Simulation summary

transition-state theory on optB88-vdW//r2SCAN+rVV10 predicts that MoCl5 adsorbed on a full inhibitor layer of benzaldehyde (bound by benzaldehyde → benzaldehyde*; 2.2 per nm²), less one molecule per cell, on clean TiN(100) surface (lateral cell area 1.78 nm², under 10 Pa of gas) (remark: not checked against measurements; its electronic state is in doubt; the inhibitors move aside, over an unknown barrier; with estimated vibrations) has a base-10 logarithm of the equilibrium fractional coverage of the intact adsorbate at 400 °C, without reactions of 0.0.

transition-state theory on rev-vdW-DF2//r2SCAN+rVV10 predicts that tetrakis(dimethylamido)hafnium adsorbed on a full inhibitor layer of phenol (bound by phenol → C6H5O* + H*; 1.7 per nm²) on amorphous Si3N4, surface groups: 4.3 NH2/nm² + 4.3 NH/nm² (lateral cell area 1.16 nm², under 10 Pa of gas) (remark: not checked against measurements; one patch of a glass that a learned potential made; the slab has a lower form; with estimated vibrations) has a base-10 logarithm of the equilibrium fractional coverage of the intact adsorbate at 250 °C, without reactions of -6.6.